Compound; Symmetry; System; Functional; Remark; Enthalpy of formation [eV per atom]; observed
In3AlO6; R3, No. 146; -; r2SCAN; doubtful: it includes the strain energy of another functional's geometry; -2.1; -
hexagonal dicobalt germanide; -; -; PBE; doubtful; 0.0; -
W3Mo; R-3m; -; rSCAN; -; 0.0; -
GeSnO4; C2; -; optB88-vdW; -; -1.5; -
Ni3Fe; R-3m, No. 166; -; r2SCAN; doubtful: it includes the strain energy of another functional's geometry; 0.0; -
TiSn2C3; P3m1, No. 156; -; PBE; doubtful: it includes the strain energy of another functional's geometry; 1.1; -
TaNb7C8; Fmm2, No. 42; -; PBE; doubtful: it includes the strain energy of another functional's geometry; -0.2; -
ScInAlN3; P3m1, No. 156; -; PET-MAD-S 1.6 (machine-learned potential); -; -1.1; -
SiSSe; P3m1, No. 156; -; PET-OMat-S+D3(BJ) (machine-learned potential); -; -0.5; -
yttrium monosilicide; Pm-3m, No. 221; -; SevenNet-0 (machine-learned potential); -; -0.6; YSi (Cmcm): formation enthalpy -135 kJ/mol (298 K)
AlB6N4Sb3; Cm, No. 8; -; LAK; doubtful: it includes the strain energy of another functional's geometry; -0.2; -
Cd4SnSeTe4; P4mm, No. 99; -; MACE-MPA-0 (machine-learned potential); doubtful: it includes the strain energy of another functional's geometry; 0.0; -
La2AgCuGe4; P-4m2, No. 115; -; PBE; -; -0.4; -
4H-carborundum; -; input structure in space group P63mc; r2SCAN+rVV10; doubtful: it includes the strain energy of another functional's geometry; -0.4; formation enthalpy -66.6 kJ/mol (4H)
ZrMoSe8; P422; -; LDA; doubtful: it includes the strain energy of another functional's geometry; -0.6; -
TePBr; P-6m2, No. 187; -; PBE+D3(BJ); -; 0.3; -
AgCuPtSn; F-43m; -; PBEsol; -; -0.1; -
tantalum(V) oxide; Cmmm, No. 65; -; PBE; -; -3.0; Ta2O5 (β): formation enthalpy -489 kcal/mol (powder, 298.15 K, combustion bomb calorimetry)
Sn3SiSe8; P-3m1, No. 164; -; PBE+D3(BJ); -; -0.3; -
Hf5Zr3N8; Cm, No. 8; -; PET-OMAD-S (machine-learned potential); -; -2.0; -
La2AuCuSe4; Pma2, No. 28; -; PBEsol; -; -1.3; -
FeNi3B4; Cm, No. 8; -; PBEsol; -; -0.4; -
VSiCSn; Pmm2, No. 25; -; PBEsol; "not the ground state; doubtful"; 0.6; -
Sn3Si2Ge5; R3m, No. 160; -; revPBE+D3(BJ); doubtful: it includes the strain energy of another functional's geometry; 0.1; -